Computed values

Crystal, Symmetry, System, Method, Remark, Result
YScInN₃, "P3m1, no. 156", -, LAK, -, mean electron effective mass 0.51 m_e
LaGe₂NbO₈, "I4̄m2, no. 119", -, DD-RSH-CAM, -, computed band gap 5.2 eV
Ba₂ZrPtO₆, "Fm3̄m, no. 225", -, r2SCAN meta-GGA, -, volume 14 Å³/atom
Cs₂Ti₂O₅, "C2/m, no. 12", -, SevenNet-0 (machine-learned potential), -, shear modulus (Hill average) 23.97 GPa; Young's modulus (Hill average) 61.63 GPa; Poisson's ratio (Hill average) 0.285; longitudinal speed of sound in a polycrystal 4.288 km/s; transverse speed of sound in a polycrystal 2.350 km/s; elastic Debye temperature 293.5 K
Cu2CdPbS2Se2, Fmm2, on the lattice of Cu2CdVS2Se2, r2SCAN meta-GGA, -, lowest optical phonon at the zone centre (negative if imaginary) 23.26 cm⁻¹
Zr₄Mo₄Al₃Ga, "Amm2, no. 38", -, r2SCAN meta-GGA, without LO-TO splitting, highest zone-center phonon frequency 365 cm-1
stannite Cu₂ZnGeS₄, "I4̄2m, no. 121", +0.8% [001] uniaxial strain, DFT (PBEsol), -, volume 18 Å³/atom
Hf₂Ta₂CN₂, "Imm2, no. 44", -, r2SCAN meta-GGA, -, formation energy -1.2 eV/atom
Rb2BrI, R-3m, -, HSE06 hybrid DFT, -, lowest optical phonon at the zone centre (negative if imaginary) 53.20 cm⁻¹
RhIr2Mg3, P4/mmm, -, r2SCAN meta-GGA, -, volume 15 Å³/atom
RbKPb2S3, Cm, -, BEEF-vdW, -, mean electron effective mass 0.72 m_e
AlRhNiZn, "Imm2, no. 44", -, r2SCAN meta-GGA, -, density of states within about 0.4 eV of the Fermi level 0.400 states/eV per atom; highest zone-centre vibration of the computed cell 321.6 cm⁻¹
Sc₂LaAl₉, "R3̄m, no. 166", -, DFT (PBEsol), -, formation energy -0.4 eV/atom
TlHF₂, "R3̄m, no. 166", -, PET-MAD-S 1.6 (machine-learned potential), -, elastic constant C44 1.31 GPa; Poisson's ratio (Hill average) 0.441; longitudinal speed of sound in a polycrystal 2.300 km/s; transverse speed of sound in a polycrystal 0.749 km/s; elastic Debye temperature 94.51 K
TiNiPd₂, "P4/mmm, no. 123", at a pressure of 6 GPa, HSE06 hybrid DFT, -, density of states within about 0.2 eV of the Fermi level 0.265 states/eV per atom; mean Fermi velocity 3.280 10⁵ m/s
SrSnS₃, "C2/m, no. 12", -, HSEsol, -, lowest optical phonon at the zone centre (negative if imaginary) -49.73 cm⁻¹
BaIn₂Te₄, "P4/nbm, no. 125", -, PET-OMAD-S (machine-learned potential), -, shear modulus (Hill average) 11.60 GPa; Young's modulus (Hill average) 29.53 GPa; elastic constant C11 35.01 GPa; elastic constant C12 14.10 GPa; elastic constant C13 12.62 GPa; elastic constant C33 47.32 GPa
β-PdCu, -, at a pressure of 4 GPa, MEAM (force field), without LO-TO splitting, highest zone-center phonon frequency 186 cm-1
In₂PBi, "R3m, no. 160", -, DFT (PBEsol), -, computed band gap 0.0 eV
BaAg₂Si₂, "I4/mmm, no. 139", -, DFT (PBEsol), -, bulk modulus 78 GPa
Rb₂MgH₄, "I4/mmm, no. 139", with the lattice vectors of Cs₂MgH₄, G0W0+BSE, -, binding energy of the lowest direct exciton 0.750 eV; energy of the lowest bright exciton 5.004 eV; refractive index at 589 nm with excitons 1.792
Ba₂TiNbO₆, "Fm3̄m, no. 225", at a pressure of 6 GPa, r2SCAN meta-GGA, -, density of states within about 0.2 eV of the Fermi level 0.211 states/eV per atom
ZrTe, "Fm3̄m, no. 225", -, r2SCAN meta-GGA, -, density of states within about 0.2 eV of the Fermi level 1.016 states/eV per atom; mean Fermi velocity 5.923 10⁵ m/s; energy relative to the P-6m2 structure 429.7 meV/atom
ZrVNb₂N₄, "P3m1, no. 156", -, MACE-MPA-0 (machine-learned potential), -, lowest optical phonon at the zone centre (negative if imaginary) 111.8 cm⁻¹